First-principles data

r2SCAN gives a Zn atom (bonded to 4 O; 3.73 Å from the defect) at an O vacancy (charge 0; the missing O was bonded to 2 Ga and 1 Zn; nearest metals In at 2.1 Å, Zn at 2.1 Å, Ga at 2.2 Å, Ga at 2.9 Å and In at 3.2 Å) in amorphous InGaZnO4 (remark: not checked against measurements; a learned potential made the glass; with the core hole its sign may differ) an initial-state zinc 1s core-electron binding energy minus its mean value in the film without defects of 0.25 eV and a defect-induced initial-state shift in the Zn 1s binding energy of the same atom of 0.23 eV.
r²SCAN+rVV10 predicts that a full inhibitor layer of methanethiol (bound by MeSH → CH3S* + ½ H2) on bare Mo(110) (1.54 nm² cell, 7.8 molecules per nm²) (remark: its electronic state is in doubt) has an average length of the S–Mo bonds anchoring the molecules to the surface of 2.46 angstrom, an average Bader partial charge of the largest surface-bound fragment of a molecule of -0.59 e and a Δμ_z of the cell relative to the uninhibited surface, with z along the outward normal and positive meaning positive end outward of 1.94 e Å.
r²SCAN + Landauer transport gives Al substituting for Ru at the asymmetric 52.2° grain boundary (3 -4 0)/(2 -11 10) (Σ75) in CsCl-type RuAl (lowest arrangement found, 1.5 antisite atoms per nm²) (remark: this method missed its lab check on pure metals' clean boundaries; includes any change in the boundary's own structure) an increase in resistance-area product over the clean boundary of 0.191 fΩ m².
DD-r²SCAN gives Ta on Ge's site in diamond-cubic Ge in Fd-3m (net spin 1 μB at charge 0 and 2 μB at charge -1) (remark: such values missed their lab check) a vertical photoluminescence energy for electron capture at charge 0 of 0.43 eV, a vertical excitation energy from the defect level to the CBM, initial charge state -1 of 0.49 eV, a photon energy of vertical emission on hole capture at charge -1, if radiative of 0.22 eV and an E_abs for hole photoemission to the valence band from q = 0 (vertical) of 0.27 eV.
ωB97M-V//r²SCAN+rVV10 gives the reaction Ru(chd)(CO)3 → Ru(chd)(CO)2* + CO (Ru(chd)(CO)3 = tricarbonyl(1,3-cyclohexadiene)ruthenium) on a-Ta2O5 (4.7 OH/nm²) (1.27 nm² cell) (remark: r2SCAN+rVV10 missed its lab check on barriers; a lower path may exist; one patch of a glass that a learned potential made; the slab has a lower form) a transition-state energy relative to the adsorbed state of 1.62 eV and an apparent barrier (transition state vs. separated reactants) of 0.47 eV.
r2SCAN gives PtAl2 in Fm-3m (fluorite-type structure, in shear on (001) along [100], other stresses relaxed) a small-strain shear modulus of 50 GPa.
r²SCAN+rVV10 predicts that the reaction Si-C + H2 → Si-H + H-C of one molecule with one Si-C bond in CH2-bridged OSG (SiCOH) with CH2 at 25% of the bridging sites (modeled as Si32C16O48H32) (at one 1.88 Å bond picked for a low transition state, with the attacked Si bonded to 1 O and 3 C, and the leaving C to 2 H and 2 Si at angles of 107°, 108° and 117° to the bond, at the transition state) (remark: the glass is a bond-switching model; other bonds change too) has a Bader atomic charge Q of the attacked silicon centre of 2.89 e, a Bader effective charge of the departing C atom of -1.12 e, an AIM charge on the attacking hydrogen atom from the reactant molecule of -0.54 e and a net Bader charge on the transferring H of 0.11 e.
PW6B95-D3(BJ)//ωB97X-D3(BJ) gives the gas-phase abstraction pathway from ZrF4 + CH3 to ZrF3 + CH3F (remark: the same calculation in ωB97M-V missed its lab check on activation energies) an activation enthalpy at 298 K relative to the separated reactants on the doublet surface of 179.2 kJ/mol.
scalar-relativistic MP2 gives an isolated system of one neutral vanadium atom and one neutral platinum atom (lowest electronic state found, spin-unrestricted) (remark: less sure, as one determinant describes the pair poorly; unlike r2SCAN's) a net number of unpaired spins at a separation of 1.8 Å of 1.
r²SCAN ΔSCF on HSE06 geometries gives an O atom (bonded to 3 Hf at 1.99 to 2.07 Å; 3.7 Å from the defect's centre; 3.3 Å into the amorphous HfO2 from the interface) at an O vacancy (charge 0; 5.5 Å into the amorphous HfO2 from the interface) in a stack of non-crystalline HfO2 layer over a non-crystalline SiO2 underlayer (remark: atoms' shifts narrowly missed their lab check; one small model of the interface) an oxygen 1s binding energy minus its average over the interior of the amorphous HfO2 lacking the defect of -0.39 eV.
r2SCAN predicts that a free-standing 0.99 nm thick (110) film of CuAl2 in I4/mcm (9 atomic layers, both faces Al-terminated and cut 1.35 Å above the next Al layer, with 4.9 O atoms/nm² adsorbed in an ordered layer on the top face, 300 K, current along [001], by projection on atomic spheres) has a ballistic conductance fraction on the O adatoms of 3.5 %, a layer-resolved ballistic conductance fraction (layer 1 from the top, Al plane) of 6.2 %, a layer-resolved ballistic conductance fraction (layer 2 from the top, Al plane) of 3.3 %, a layer-resolved ballistic conductance fraction (layer 3 from the top, Cu plane) of 24.1 %, a layer-resolved ballistic conductance fraction (layer 4 from the top, Al plane) of 5.3 % and a layer-resolved ballistic conductance fraction (layer 5 from the top, Al plane) of 9.5 %.
r²SCAN ΔSCF on r²SCAN+rVV10 geometries gives an O atom (bonded to C, and to Si of the surface; O-C 1.31 Å, O-surface Si 1.83 Å) of intact adsorbed Cr(CO)6 on pristine p(2×2)-reconstructed Si(100) with buckled dimers (coverage 0.85 per nm²) (remark: its lab check passed, but had no case like this; less sure, as electrons probably drifted into a level that the hole pulls down) a BE(O 1s) relative to E_vac of the surface prior to adsorption (single-line experimental calibration) of 537.31 eV.
HSE06 predicts that the Cr interstitial (Cr_i) in rhombohedral AlF3 (remark: a lower state may be missing; this method missed its lab check on levels) has a free-to-bound emission linewidth at 300 K (hole capture in charge state +1) of 0.82 eV.
B2GP-PLYP-D3(BJ)//ωB97X-D3(BJ) predicts that dissociative electron attachment to gas-phase SbH2F yielding F⁻ and SbH2 (remark: not checked against measurements) has a thermodynamic threshold (T = 0 K) of 0.94 eV.
transition-state theory on optB88-vdW//r²SCAN+rVV10 gives the reaction Si(nPr)(OMe)3 → Si(nPr)(OMe)2* + OMe* (Si(nPr)(OMe)3 = trimethoxy(propyl)silane) on Mo native oxide, modeled as a-MoO3 with 4.1 OH/nm² (1.46 nm² cell, gas at 10 Pa) (remark: r2SCAN+rVV10 missed its lab check on sticking probabilities; from a constrained structure, not a true saddle; one patch of a glass that a learned potential made; the product can fall back, so it assumes a further step that takes 1 s; with estimated vibrations) a log10 of the site-normalised net rate (s⁻¹) at 150 °C, parallel reactions not considered of 0.6, a log10 of the site-normalised net rate (s⁻¹) at 250 °C, parallel reactions not considered of -2.5, a log10 of the site-normalised net rate (s⁻¹) at 350 °C, parallel reactions not considered of -4.7 and a log10 of the site-normalised net rate (s⁻¹) at 450 °C, parallel reactions not considered of -6.3.
detailed balance with unit sticking on r²SCAN+rVV10//rev-vdW-DF2 predicts that H2_ads on iridium (211) (remark: the same calculation in rev-vdW-DF2 missed its lab check on binding energies; some starts fell apart, so it may be short-lived) has a desorption rate constant at 200 °C, log10(k/s⁻¹) of 11.5, a desorption rate constant at 300 °C, log10(k/s⁻¹) of 11.5 and a desorption rate constant at 400 °C, log10(k/s⁻¹) of 11.4.